Computed values

According to DFT (r2SCAN), hexagonal ZnO (space group P6₃mc, no. 186) (wurtzite, (101̄0)[1̄21̄0] shear, all other stress components relaxed) has an ε_⊥ (normal to the slip plane) at shear strain γ = 1.4% of 0.0 %, an ε_⊥ (normal to the slip plane) at shear strain γ = 3.5% of 0.1 %, an ε_⊥ (normal to the slip plane) at shear strain γ = 7% of 0.3 %, an ε_⊥ (normal to the slip plane) at shear strain γ = 10.5% of 0.7 %, an ε_⊥ (normal to the slip plane) at shear strain γ = 14% of 1.1 % and an ε_⊥ (normal to the slip plane) at shear strain γ = 17.5% of 1.6 %.
According to DFT (r2SCAN), cubic Cu (space group Fm3̄m, no. 225) (under equibiaxial tensile strain in the (100) plane, relaxed along the normal) has an ε_zz at ε_xx = ε_yy = 0.8% of -1.1 %, an ε_zz at ε_xx = ε_yy = 2% of -3.0 %, an ε_zz at ε_xx = ε_yy = 4% of -6.1 %, an ε_zz at ε_xx = ε_yy = 5% of -7.7 %, an ε_zz at ε_xx = ε_yy = 6% of -9.4 % and an ε_zz at ε_xx = ε_yy = 8% of -13.0 %.
According to DFT (r2SCAN), orthorhombic TiSi₂ (space group Fddd, no. 70) (C54 structure, axes b < a < c, in biaxial tension in (010), equal strains in the plane, free along its normal) (remark: past the first instability in r2SCAN) has an ε_zz at ε_xx = ε_yy = 10% of -2.8 %, an ε_zz at ε_xx = ε_yy = 12% of -3.2 %, an ε_zz at ε_xx = ε_yy = 14% of -3.4 %, an ε_zz at ε_xx = ε_yy = 16% of -3.7 %, an ε_zz at ε_xx = ε_yy = 18% of -3.9 % and an ε_zz at ε_xx = ε_yy = 20% of -4.1 %.
At the DFT (r2SCAN) level, cubic C (space group Fd3̄m, no. 227) (shear plane (001), shear direction [100], remaining stresses zero) (remark: past the first instability in r2SCAN) shows an ε_⊥ (normal to the slip plane) at shear strain γ = 31.5% of 7.2 %, an ε_⊥ (normal to the slip plane) at shear strain γ = 35% of 8.8 %, an ε_⊥ (normal to the slip plane) at shear strain γ = 38.5% of 10.5 % and an ε_⊥ (normal to the slip plane) at shear strain γ = 42% of 12.6 %.
According to DFT (r2SCAN), cubic Pt (space group Fm3̄m, no. 225) (shear plane (111), shear direction [112̄], remaining stresses zero) (remark: a lower, probably false magnetic state was set aside; run without spin, though a magnetic state lies lower at the highest stress) has an ε_⊥ (normal to the slip plane) at shear strain γ = 7% of 1.5 % and an ε_⊥ (normal to the slip plane) at shear strain γ = 10.5% of 2.3 %.
At the DFT (r2SCAN) level, hexagonal Si₃N₄ (space group P6₃/m, no. 176) (structure type β-Si₃N₄, shear loading on (0001) parallel to [1̄21̄0], other σ_ij = 0) shows an ε_⊥ (normal to the slip plane) at shear strain γ = 21% of -2.0 %, an ε_⊥ (normal to the slip plane) at shear strain γ = 24.5% of -2.6 %, an ε_⊥ (normal to the slip plane) at shear strain γ = 28% of -3.3 % and an ε_⊥ (normal to the slip plane) at shear strain γ = 28.9% of -3.7 %.
At the DFT (r2SCAN) level, cubic BN (space group F4̄3m, no. 216) (shear plane (111), shear direction [11̄0], remaining stresses zero) shows an ε_⊥ (normal to the slip plane) at shear strain γ = 21% of 1.4 %, an ε_⊥ (normal to the slip plane) at shear strain γ = 24.5% of 1.8 %, an ε_⊥ (normal to the slip plane) at shear strain γ = 28% of 2.4 %, an ε_⊥ (normal to the slip plane) at shear strain γ = 28.9% of 2.9 % and an ε_⊥ (normal to the slip plane) at shear strain γ = 29.3% of 3.3 %.
At the DFT (r2SCAN) level, orthorhombic NiSi (space group Pnma, no. 62) (MnP-type, b < a < c, equibiaxial tensile strain in the (010) plane, relaxed along the plane normal) shows an ε_zz at ε_xx = ε_yy = 20% of -20.4 %.
At the DFT (r2SCAN) level, an ordered alloy with Ga on 1 of 4 In sites in InP (space group F4̄3m, no. 216) (charge-neutral In₃GaP₄ cell with P4̄3m symmetry, sheared on the (111) plane in the [112̄] direction, remaining stresses relaxed to zero) shows an ε_⊥ (normal to the slip plane) at shear strain γ = 21% of -0.3 %, an ε_⊥ (normal to the slip plane) at shear strain γ = 24.5% of -0.5 %, an ε_⊥ (normal to the slip plane) at shear strain γ = 28% of -0.7 %, an ε_⊥ (normal to the slip plane) at shear strain γ = 31.5% of -1.0 %, an ε_⊥ (normal to the slip plane) at shear strain γ = 35% of -1.3 % and an ε_⊥ (normal to the slip plane) at shear strain γ = 38.5% of -1.7 %.
According to DFT (r2SCAN), an ordered alloy with Ge on 1 of 8 Si sites in Si (space group Fd3̄m, no. 227) (charge-neutral Si₇Ge cell with P4̄3m symmetry, sheared on the (111) plane in the [112̄] direction, remaining stresses relaxed to zero) has an ε_⊥ (normal to the slip plane) at shear strain γ = 1.4% of 0.0 %, an ε_⊥ (normal to the slip plane) at shear strain γ = 3.5% of 0.0 %, an ε_⊥ (normal to the slip plane) at shear strain γ = 7% of 0.1 %, an ε_⊥ (normal to the slip plane) at shear strain γ = 10.5% of 0.1 %, an ε_⊥ (normal to the slip plane) at shear strain γ = 14% of 0.2 % and an ε_⊥ (normal to the slip plane) at shear strain γ = 17.5% of 0.2 %.
At the DFT (r2SCAN) level, AlN (space group P63mc) (wurtzite structure, in shear on (11-20) along [0001], other stresses relaxed) shows an ε_⊥ (normal to the slip plane) at shear strain γ = 21% of -2.7 % and an ε_⊥ (normal to the slip plane) at shear strain γ = 24.5% of -3.8 %.
At the DFT (r2SCAN) level, rhombohedral Al₂O₃ (space group R3̄c, no. 167) (corundum-type, under pure shear stress along [011̄1̄] on (011̄2)) shows an ε_⊥ (normal to the slip plane) at shear strain γ = 21% of 1.6 %, an ε_⊥ (normal to the slip plane) at shear strain γ = 24.5% of 2.8 % and an ε_⊥ (normal to the slip plane) at shear strain γ = 28% of 6.2 %.
At the DFT (r2SCAN) level, trigonal SiO₂ (space group P3₁21, no. 152) (α-quartz type, equibiaxial tensile strain in the (0001) plane, relaxed along the plane normal) shows an ε_zz at ε_xx = ε_yy = 26% of -31.7 %, an ε_zz at ε_xx = ε_yy = 28% of -34.1 %, an ε_zz at ε_xx = ε_yy = 30% of -35.9 % and an ε_zz at ε_xx = ε_yy = 32% of -37.4 %.
According to DFT (r2SCAN), cubic GaAs (space group F4̄3m, no. 216) (under equibiaxial tensile strain in the (110) plane, relaxed along the normal) has an ε_zz at ε_xx = ε_yy = 12% of -3.4 %, an ε_zz at ε_xx = ε_yy = 14% of -3.7 %, an ε_zz at ε_xx = ε_yy = 16% of -3.9 %, an ε_zz at ε_xx = ε_yy = 18% of -4.1 % and an ε_zz at ε_xx = ε_yy = 20% of -4.2 %.
According to DFT (r2SCAN), Mo (space group Im-3m) (in biaxial tension in (111), equal strains in the plane, free along its normal) has an ε_zz at ε_xx = ε_yy = 0.8% of -0.8 %, an ε_zz at ε_xx = ε_yy = 2% of -1.8 % and an ε_zz at ε_xx = ε_yy = 4% of -3.3 %.
According to DFT (r2SCAN), SiC (space group P63mc) (4H polytype, in shear on (11-22) along [-1-123], other stresses relaxed) has an ε_⊥ (normal to the slip plane) at shear strain γ = 21% of 1.2 %, an ε_⊥ (normal to the slip plane) at shear strain γ = 24.5% of 1.2 %, an ε_⊥ (normal to the slip plane) at shear strain γ = 28% of 1.1 %, an ε_⊥ (normal to the slip plane) at shear strain γ = 31.5% of 0.9 %, an ε_⊥ (normal to the slip plane) at shear strain γ = 33.2% of 0.7 % and an ε_⊥ (normal to the slip plane) at shear strain γ = 34.1% of 0.6 %.
At the DFT (r2SCAN) level, cubic Ag (space group Fm3̄m, no. 225) (shear plane (110), shear direction [11̄0], remaining stresses zero) shows an ε_⊥ (normal to the slip plane) at shear strain γ = 1.4% of 0.0 %, an ε_⊥ (normal to the slip plane) at shear strain γ = 3.5% of -0.2 %, an ε_⊥ (normal to the slip plane) at shear strain γ = 7% of -0.6 %, an ε_⊥ (normal to the slip plane) at shear strain γ = 10.5% of -1.1 %, an ε_⊥ (normal to the slip plane) at shear strain γ = 12.2% of -1.5 % and an ε_⊥ (normal to the slip plane) at shear strain γ = 14% of -1.9 %.
At the DFT (r2SCAN) level, cubic SrTiO₃ (space group Pm3̄m, no. 221) (Pm-3m perovskite, shear plane (001), shear direction [100], all other stresses zero) (remark: in r2SCAN the structure is unstable, or nearly so, even before it's strained) shows an ε_⊥ (normal to the slip plane) at shear strain γ = 21% of 2.7 %, an ε_⊥ (normal to the slip plane) at shear strain γ = 24.5% of 4.3 %, an ε_⊥ (normal to the slip plane) at shear strain γ = 28% of 6.5 %, an ε_⊥ (normal to the slip plane) at shear strain γ = 31.5% of 9.4 % and an ε_⊥ (normal to the slip plane) at shear strain γ = 35% of 12.6 %.
At the DFT (r2SCAN) level, trigonal La₂O₃ (space group P3̄m1, no. 164) (A-type structure, in shear on (11-20) along [0001], other stresses relaxed) (remark: the indices depend on the axes' setting, which may be turned 180° about c from the usual one) shows an ε_⊥ (normal to the slip plane) at shear strain γ = 1.4% of 0.0 %, an ε_⊥ (normal to the slip plane) at shear strain γ = 3.5% of 0.1 %, an ε_⊥ (normal to the slip plane) at shear strain γ = 7% of 0.3 %, an ε_⊥ (normal to the slip plane) at shear strain γ = 10.5% of 0.9 %, an ε_⊥ (normal to the slip plane) at shear strain γ = 14% of 1.6 % and an ε_⊥ (normal to the slip plane) at shear strain γ = 17.5% of 2.3 %.
According to DFT (r2SCAN), RuAl (space group Pm-3m) (under a constant hydrostatic pressure of 4 GPa, in shear on (110) along [001], other stresses relaxed, stress and strain counted from the hydrostatic state) (remark: run without spin, though a magnetic state lies lower at the highest stress) has an ε_⊥ (normal to the slip plane) at shear strain γ = 1.4% of 0.0 %, an ε_⊥ (normal to the slip plane) at shear strain γ = 3.5% of 0.2 %, an ε_⊥ (normal to the slip plane) at shear strain γ = 7% of 0.7 %, an ε_⊥ (normal to the slip plane) at shear strain γ = 10.5% of 1.5 %, an ε_⊥ (normal to the slip plane) at shear strain γ = 14% of 2.4 % and an ε_⊥ (normal to the slip plane) at shear strain γ = 17.5% of 3.6 %.
At the DFT (r2SCAN) level, cubic W (space group Im3̄m, no. 229) (under equibiaxial tensile strain in the (111) plane, relaxed along the normal) shows an ε_zz at ε_xx = ε_yy = 0.8% of -0.6 %, an ε_zz at ε_xx = ε_yy = 2% of -1.5 %, an ε_zz at ε_xx = ε_yy = 4% of -2.7 %, an ε_zz at ε_xx = ε_yy = 6% of -3.7 %, an ε_zz at ε_xx = ε_yy = 8% of -4.5 % and an ε_zz at ε_xx = ε_yy = 10% of -5.2 %.
At the DFT (r2SCAN) level, hexagonal Ru (space group P6₃/mmc, no. 194) ((0001)[11̄00] shear with a fixed superimposed hydrostatic pressure of 8 GPa, other stresses relaxed to their hydrostatic values, stress and strain in excess of the hydrostatic preload) shows an ε_⊥ (normal to the slip plane) at shear strain γ = 17.5% of 2.4 %.
At the DFT (r2SCAN) level, hexagonal GaN (space group P6₃mc, no. 186) (B4 structure, biaxial tension with ε_xx = ε_yy and σ_zz = 0, z ⊥ (112̄0)) shows an ε_zz at ε_xx = ε_yy = 0.8% of -0.5 %, an ε_zz at ε_xx = ε_yy = 2% of -1.1 %, an ε_zz at ε_xx = ε_yy = 4% of -2.0 %, an ε_zz at ε_xx = ε_yy = 6% of -2.7 %, an ε_zz at ε_xx = ε_yy = 8% of -3.2 % and an ε_zz at ε_xx = ε_yy = 10% of -3.6 %.
At the DFT (r2SCAN) level, cubic CoSi₂ (space group Fm3̄m, no. 225) (fluorite, sheared on the (001) plane in the [100] direction, all other stresses relaxed to zero) shows an ε_⊥ (normal to the slip plane) at shear strain γ = 1.4% of 0.0 %, an ε_⊥ (normal to the slip plane) at shear strain γ = 3.5% of -0.1 % and an ε_⊥ (normal to the slip plane) at shear strain γ = 7% of -0.5 %.
At the DFT (r2SCAN) level, cubic Al (space group Fm3̄m, no. 225) (shear plane (110), shear direction [11̄0], remaining stresses zero) shows an ε_⊥ (normal to the slip plane) at shear strain γ = 1.4% of 0.0 %, an ε_⊥ (normal to the slip plane) at shear strain γ = 3.5% of 0.0 %, an ε_⊥ (normal to the slip plane) at shear strain γ = 7% of 0.1 %, an ε_⊥ (normal to the slip plane) at shear strain γ = 10.5% of 0.2 %, an ε_⊥ (normal to the slip plane) at shear strain γ = 14% of 0.1 % and an ε_⊥ (normal to the slip plane) at shear strain γ = 17.5% of 0.0 %.
According to DFT (r2SCAN), tetragonal MoSi₂ (space group I4/mmm, no. 139) (C11b phase, (001) equibiaxial tensile strain, relaxed along the plane normal) has an ε_zz at ε_xx = ε_yy = 12% of -3.1 %, an ε_zz at ε_xx = ε_yy = 14% of -3.8 %, an ε_zz at ε_xx = ε_yy = 16% of -4.6 % and an ε_zz at ε_xx = ε_yy = 18% of -5.4 %.
At the DFT (r2SCAN) level, Au (space group Fm-3m) (in shear on (001) along [110], other stresses relaxed) shows an ε_⊥ (normal to the slip plane) at shear strain γ = 1.4% of 0.0 %, an ε_⊥ (normal to the slip plane) at shear strain γ = 3.5% of 0.3 % and an ε_⊥ (normal to the slip plane) at shear strain γ = 7% of 1.8 %.
At the DFT (r2SCAN) level, cubic Ir (space group Fm3̄m, no. 225) (shear plane (001), shear direction [100], remaining stresses zero) (remark: past the first instability in r2SCAN) shows an ε_⊥ (normal to the slip plane) at shear strain γ = 12.2% of 2.2 %, an ε_⊥ (normal to the slip plane) at shear strain γ = 14% of 2.8 %, an ε_⊥ (normal to the slip plane) at shear strain γ = 15.8% of 3.5 % and an ε_⊥ (normal to the slip plane) at shear strain γ = 17.5% of 4.4 %.
At the DFT (r2SCAN) level, rhombohedral LiNbO₃ (space group R3c, no. 161) (LiNbO₃ structure, sheared on the (0001) plane in the [21̄1̄0] direction, all other stresses zero) shows an ε_⊥ (normal to the slip plane) at shear strain γ = 1.4% of 0.0 %, an ε_⊥ (normal to the slip plane) at shear strain γ = 3.5% of 0.1 %, an ε_⊥ (normal to the slip plane) at shear strain γ = 7% of 0.4 %, an ε_⊥ (normal to the slip plane) at shear strain γ = 10.5% of 0.9 %, an ε_⊥ (normal to the slip plane) at shear strain γ = 12.2% of 1.2 % and an ε_⊥ (normal to the slip plane) at shear strain γ = 14% of 1.7 %.
According to DFT (r2SCAN), cubic Ge (space group Fd3̄m, no. 227) ((111)[112̄] shear with a fixed superimposed hydrostatic pressure of 4 GPa, other stresses relaxed to their hydrostatic values, stress and strain in excess of the hydrostatic preload) has an ε_⊥ (normal to the slip plane) at shear strain γ = 21% of 0.2 %, an ε_⊥ (normal to the slip plane) at shear strain γ = 24.5% of 0.1 %, an ε_⊥ (normal to the slip plane) at shear strain γ = 28% of 0.0 %, an ε_⊥ (normal to the slip plane) at shear strain γ = 31.5% of -0.2 % and an ε_⊥ (normal to the slip plane) at shear strain γ = 35% of -0.5 %.
At the DFT (r2SCAN) level, cubic TaN (space group Fm3̄m, no. 225) (shear plane (001), shear direction [110], remaining stresses zero) (remark: in r2SCAN the structure is unstable, or nearly so, even before it's strained) shows an ε_⊥ (normal to the slip plane) at shear strain γ = 35% of 1.5 %, an ε_⊥ (normal to the slip plane) at shear strain γ = 38.5% of 2.3 %, an ε_⊥ (normal to the slip plane) at shear strain γ = 40.2% of 3.0 %, an ε_⊥ (normal to the slip plane) at shear strain γ = 42% of 4.0 %, an ε_⊥ (normal to the slip plane) at shear strain γ = 42.9% of 4.7 % and an ε_⊥ (normal to the slip plane) at shear strain γ = 43.8% of 6.1 %.
At the DFT (r2SCAN) level, cubic TiN (space group Fm3̄m, no. 225) (under equibiaxial tensile strain in the (100) plane, relaxed along the normal) (remark: past the first instability in r2SCAN) shows an ε_zz at ε_xx = ε_yy = 18% of -5.8 % and an ε_zz at ε_xx = ε_yy = 20% of -6.3 %.